- Sn2Pt (I4/mmm, #139), fixed PtBi2 cell: DFT (PBE) DOS within ~0.2 eV of EF 0.550 states/eV per atom, Fermi velocity averaged over the Fermi surface 7.650 10⁵ m/s
- Ti6BSi2 (P-62m): DFT (r2SCAN) DOS within ~0.2 eV of EF 0.573 states/eV per atom